Computed values

Formula  Case  Method  Remark  Impurity segregation energy with respect to the substitutional position in bulk W (negative = attractive) [eV]
Zn segregated at the Σ9 (114)[11̄0] symmetric tilt grain boundary in bcc W  on the W site under the strongest compression, 1 solute/0.85 nm²  r2SCAN  this method missed its lab check  -0.97